DFT results

Q: What does r²SCAN give for Heusler ScCu2Ga (Fm-3m)?
A: The mean Bader charge on scandium atoms is 1.50 e, the mean Bader charge on copper atoms is -0.61 e and the mean Bader charge on gallium atoms is -0.29 e.